Task: estimate the rigid-ion Morse (force field) result for rhombohedral magnesium zinc oxide (MgZnO2) (space group R-3m) (uniaxially strained by -1% along [11-20]).
Answer: lowest optical-branch frequency at the BZ center (negative for an imaginary mode) 122.2 cm⁻¹

Task: estimate the MACE-MPA-0 (machine-learned potential) result for ZnPbSe2 (space group P4mm).
Answer: lowest optical-branch frequency at the BZ center (negative for an imaginary mode) 41.45 cm⁻¹

Q: What does DFT (PBEsol) give for pyrite-type RuS2 (under 6 GPa pressure)?
A: The lowest optical-branch frequency at the BZ center (negative for an imaginary mode) is 185.0 cm⁻¹.

Task: estimate the r2SCAN+D3(BJ)-ATM result for CuAlTi2O6 (space group R3) (-2.25% biaxial strain in the (0001) plane).
Answer: lowest optical-branch frequency at the BZ center (negative for an imaginary mode) 107.5 cm⁻¹

Q: What does Stillinger-Weber (force field) give for rhombohedral Hg5Se2Te3 (space group R3m)?
A: The lowest optical-branch frequency at the BZ center (negative for an imaginary mode) is 22.40 cm⁻¹.

Task: estimate the SevenNet-0 (machine-learned potential) result for tetragonal hafnium zirconium sulfide (Hf3ZrS8) (space group P-4m2).
Answer: lowest optical-branch frequency at the BZ center (negative for an imaginary mode) 16.86 cm⁻¹

Task: estimate the r2SCAN meta-GGA result for tetragonal thorium palladium silicide (ThPd2Si2) (space group I4/mmm).
Answer: lowest optical-branch frequency at the BZ center (negative for an imaginary mode) 87.66 cm⁻¹

Task: estimate the DFT (PBE) result for cubic KO4Cl (space group F-43m).
Answer: lowest optical-branch frequency at the BZ center (negative for an imaginary mode) -85.25 cm⁻¹